Calculated properties

Calculations on a pair made of interstitial N and Sc substituting for Ga in α-GaN (charge -1, C1 symmetry, local vibrational mode: the 2nd highest of 5) with r2SCAN (remark: the structure may be metastable in r2SCAN) yield a harmonic frequency ω of 816 cm-1, a localised-mode wavenumber in the harmonic approximation for ¹⁵N rather than ¹⁴N on the defect's N site of 806 cm-1 and a harmonic frequency with ¹⁵N substituted for ¹⁴N at an N site 1.45 Å from the defect N atom of 805 cm-1. With PBEsol, we obtain for the band of the C-H stretch of CH3 bonded to N (the 3rd highest in wavenumber of 3 such; one mode per cell) at the reacting site after the step O-H* + Hf(NMe2)4 → O-Hf(NMe2)3* + HNMe2 on AlN(10-10), with one OH on each top Al and one H on each top N (0.9 nm² cell) (remark: the product may have lower forms) a harmonic frequency ω of 2838 cm-1. Calculations on the band of the O-H stretch of hydrogen-bonded OH bonded to Si (2 modes per cell) at the reacting site after the step Hf-O-H* + SiH(NMe2)3 → Hf-O-SiH(NMe2)2* + HNMe2 (earlier: HfCl4 binds at O-H and loses Cl as HCl, then H2O replaces the grafted group's Cl with OH, releasing HCl (three times)) on SiO2(101) (α-cristobalite, 4.9 single silanols/nm²) (1.6 nm² cell) with PBEsol (remark: such values missed their lab check in r2SCAN+rVV10; the product may have lower forms) yield an intensity-weighted average harmonic wavenumber of 2969 cm-1. With r2SCAN+rVV10, we obtain for a gain peak (mostly the scissor of NH2 bonded to Si) in the infrared difference spectrum (after less before, reacting groups only, field normal to the surface, 20 cm-1 line width) of the step N-H* + HfCl4 → N-HfCl3* + HCl on NH2/NH-terminated amorphous Si3N4 (4.3 NH2/nm², 4.3 NH/nm²) (1.2 nm² cell) (remark: such values missed their lab check in r2SCAN+rVV10; one small patch, and a learned potential made the glass; the product may have lower forms) a harmonic frequency ω of 1538 cm-1. With rev-vdW-DF2, we obtain for the band of the umbrella of CH3 bonded to In (2 modes per cell) at the reacting site after the step InMe3 → InMe2* + Me* on O/Ru(0001) at θ = 1/4 ML, hcp hollow sites, (2×2) (1.0 nm² cell) (remark: such values missed their lab check in r2SCAN+rVV10; the product may have lower forms) an intensity-weighted average harmonic wavenumber of 1155 cm-1. Calculations on a gain peak (mostly the N-C stretch of CH3 bonded to N) in the infrared difference spectrum (after less before, reacting groups only, field normal to the surface, 20 cm-1 line width) of the step Ge-H* + Hf(NEtMe)4 → Ge-NEtMe* + HfH(NEtMe)3 on H/Ge(100)-(2×1) at 1 ML coverage (one H on each dimerized Ge) (1.3 nm² cell) with r2SCAN+rVV10 (remark: the product may have lower forms) yield a harmonic frequency ω of 999 cm-1. Calculations on Li substituting for Zn in wurtzite ZnO (charge -1, C3v symmetry, local vibrational mode: the 2nd highest of 2, in a phonon gap) with PBEsol at r2SCAN's lattice (remark: its lab check passed, but had no case like this) yield a harmonic frequency ω of 336 cm-1. Calculations on the band of the bend of OH bonded to Si (9 modes per cell) at the reacting site before the step O-H* + MoO2Cl2 → O-MoO2Cl* + HCl on OH-functionalized 4H-SiC(0001) with one group per top-layer Si atom (1.0 nm² cell) with PBEsol (remark: an idealized termination) yield an intensity-weighted average harmonic wavenumber of 1042 cm-1. Calculations on the band of the rock of CH3 bonded to Ga and Mo (the lower in wavenumber of 2 such; one mode per cell) at the reacting site after the step GaMe3 → GaMe2* + Me* on clean Mo(110) surface (1.1 nm² cell) with r2SCAN+rVV10 (remark: such values missed their lab check in r2SCAN+rVV10; the product may have lower forms) yield a harmonic frequency ω of 577 cm-1 and a harmonic wavenumber with deuterium substituted for hydrogen of 447 cm-1. Calculations on the band of the bend of CH bonded to two C (mixed with the C-C stretch of CH bonded to two C; the 2nd highest in wavenumber of 9 such; one mode per cell) at the reacting site after the step Si-H* + SiPh(OMe)3 → Si-SiPh(OMe)2* + MeOH on Si(100)-(2×1), with one H on each dimer atom (1.2 nm² cell) with PBEsol (remark: the product may have lower forms) yield a harmonic frequency ω of 1414 cm-1. Calculations on a pair made of interstitial O and Si substituting for Y in bixbyite Y2O3 (charge -1, C1 symmetry, local vibrational mode: the highest of 5 found about its light atoms, mainly a stretch of Si-O) with r2SCAN (remark: its lab check passed, but had no case like this) yield a harmonic frequency ω of 933 cm-1, an ω_harm (defect ²⁸Si → ³⁰Si) of 925 cm-1 and a harmonic vibrational frequency with ¹⁸O substituted for ¹⁶O at the defect O atom of 899 cm-1. With PBEsol, we obtain for the band of the Ga-O stretch of OH bonded to Ga (the higher in wavenumber of 2 such; one mode per cell) at the reacting site before the step O-H* + HfCl4 → O-HfCl3* + HCl on amorphous InGaZnO4 with 6.9 OH per nm² (1.2 nm² cell) (remark: such values missed their lab check in r2SCAN+rVV10; one small patch, and a learned potential made the glass) a harmonic frequency ω of 669 cm-1.